Crystal; System; Theory; Remark; Minimum Rh-Rh bond length between adsorbate and surface [angstrom]; Shortest interfacial Cl–Rh bond, adsorbate Cl to surface Rh [angstrom]; Longest Rh-Cl bond length in the adsorbate [angstrom]
RhCl3 adsorbed on Rh(111) precovered with 5.0 C2H5 per nm²; 1.01 nm² cell; rev-vdW-DF2; "an adsorbed state may be short-lived; it may split as it lands"; 2.50; 2.35; 2.43